{"compound": "cubic Al₃Sc (scandium trialuminide)", "space_group": "No. 221", "system": "Ti substituting for Al at the (111) superlattice intrinsic stacking fault (SISF), one half-crystal displaced by 1/3[1̄1̄2] relative to the other", "method": "r2SCAN", "magnetic moment of Ti at the site nearest the fault plane [Bohr magnetons]": 1.24, "magnetic moment of Ti far from the fault [Bohr magnetons]": 1.27}
{"compound": "cubic NiAl (nickel monoaluminide)", "space_group": "No. 221", "system": "Ti substitutional on Al, structure type: CsCl, supercell size: 108 sites", "method": "r2SCAN", "Ti magnetic moment [Bohr magnetons]": 0.00}
{"compound": "Zr", "space_group": "P63/mmc", "system": "Ti migration by the vacancy mechanism, on Zr's site, paired with a vacancy of Zr", "method": "r2SCAN", "transition-state titanium magnetic moment [Bohr magnetons]": 1.47, "relaxation volume at the saddle point [Å3]": -15.2, "minimum Ti-Zr distance at the transition state [angstrom]": 2.68}
{"compound": "tetragonal WSi₂ (tungsten disilicide)", "space_group": "No. 139", "system": "Ti interstitial", "method": "r2SCAN", "Ti magnetic moment [Bohr magnetons]": 0.0, "relaxation volume [Å3]": 24.7, "shortest titanium-silicon distance [angstrom]": 2.32, "shortest titanium-tungsten distance [angstrom]": 2.46}